Simulation summary

In experiments on bulk Se0.5Te0.5 (alloy, P3121), the optical gap is 0.75 eV (approximate, nominal composition, optical absorption). Calculations on a (100)-oriented TeSe surface (C2) (16.7 Å slab) with DFT-PBEsol (remark: doubtful: the gap is so narrow that the bands may be crossed or inverted) yield a theoretical band gap of 0.09 eV.
Calculations on Cu3VSe2S2 (Cmm2) with B3LYP (remark: doubtful: the run may have ended in a false, metastable or unconverged electronic or spin state) yield a theoretical band gap of 2.19 eV.